optB88-vdW run on monoclinic CdGeO4Sn2 (Cm), at 3 GPa finished: electron effective mass = 0.91 mₑ
MS2 run on hexagonal CGaLi (P63/mmc) finished: electron effective mass = 0.26 mₑ
DFT-LDA run on orthorhombic GeO6Si2 (C222), at 12 GPa finished: electron effective mass = 0.90 mₑ
mBJ run on orthorhombic O6Sr2TiZr (Amm2) (remark: doubtful) finished: electron effective mass = 3.32 mₑ
DFT (PBEsol) run on zuktamrurite (iron diphosphide) finished: electron effective mass = 1.17 mₑ
DFT-LDA run on hexagonal MoSeTe (P-6m2), +2.25% biaxial strain in the (0001) plane (remark: doubtful: the gap is so narrow that the bands may be inverted) finished: electron effective mass = 0.64 mₑ
r2SCAN+rVV10 run on 2H-tungsten ditelluride finished: electron effective mass = 0.43 mₑ
GFN1-xTB (tight binding) run on hexagonal WS2 (tungsten disulfide) (P63/mmc) (remark: doubtful) finished: electron effective mass = 0.87 mₑ
DFT (PBE) run on monoclinic BiO10TaV2 (Pm), on the lattice of TaNbV2O10 finished: electron effective mass = 1.43 mₑ
GLLB-SC run on monoclinic MoS6Te2W3 (Pm) finished: electron effective mass = 0.68 mₑ
DFT (PBEsol) run on rhombohedral LaGaO3 (R-3c), +0.75% biaxial strain in the (0001) plane finished: electron effective mass = 0.49 mₑ
DFT (PBEsol) run on cubic O6PbSrTi2 (Fm-3m) (remark: doubtful) finished: electron effective mass = 0.59 mₑ
mBJ run on Sc3TaO7 (C2221), -0.8% biaxial strain in the (010) plane finished: electron effective mass = 2.16 mₑ
DFT (PBE) run on tetragonal silver gallium sulfide finished: electron effective mass = 0.14 mₑ
DFT-LDA run on wurtzite FH4N, +0.5% biaxial strain in the (0001) plane finished: electron effective mass = 0.62 mₑ
rev-vdW-DF2 run on monoclinic Cd2GaInO8Sc2 (C2/m), -3% biaxial strain in the (010) plane finished: electron effective mass = 0.25 mₑ
DFT (PBE) run on rhombohedral aluminum carbide, +2.4% biaxial strain in the (11-20) plane (remark: doubtful) finished: electron effective mass = 0.35 mₑ
DFT-LDA run on trigonal MgGeN2 (magnesium germanium nitride) (P3m1) finished: electron effective mass = 0.15 mₑ
GLLB-SC run on hexagonal Be2ClN2Y (P-6m2), +0.8% biaxial strain in the (0001) plane finished: electron effective mass = 1.18 mₑ
rSCAN run on monoclinic KLiNb2O6 (C2) (remark: doubtful) finished: electron effective mass = 2.89 mₑ
DFT (PBE) run on orthorhombic KLiO6Ta2 (Pmm2) finished: electron effective mass = 0.48 mₑ
r2SCAN meta-GGA run on tetragonal ordered In0.5Al0.5P (P-4m2) finished: electron effective mass = 0.30 mₑ
GFN1-xTB (tight binding) run on tetragonal Br4Cu2Hg (I-42m) finished: electron effective mass = 0.39 mₑ
WC run on rhombohedral Ge2N4Zr (R3m), +1.5% uniaxial strain along [0001] finished: electron effective mass = 0.13 mₑ
optB88-vdW run on trigonal Al2CdO6Si (P-3m1) finished: electron effective mass = 0.41 mₑ
DFT-LDA run on TiSi3O8 (P3m1), +1.5% biaxial strain in the (10-10) plane (remark: doubtful) finished: electron effective mass = 4.80 mₑ
DFT (PBEsol) run on BaCaTi2O6 (Fm-3m), -1.5% biaxial strain in the (111) plane (remark: doubtful: the result may have an error that comes from the set-up or the analysis) finished: electron effective mass = 0.54 mₑ
SCAN run on tetragonal Hf2KLaO6 (P4/mmm) finished: electron effective mass = 0.56 mₑ
GFN1-xTB (tight binding) run on monoclinic Ge5Si7 (Cm) (remark: doubtful: the gap is so narrow that the bands may be inverted) finished: electron effective mass = 0.28 mₑ
DFT (PBEsol) run on InGa2AlO6 (R3) finished: electron effective mass = 0.25 mₑ
DFT (PBEsol) run on monoclinic ordered Ga0.5Al0.5As (Cm) finished: electron effective mass = 0.09 mₑ
DFT (PBEsol) run on tetragonal Mg5S2Se2Te (I4mm) finished: electron effective mass = 0.37 mₑ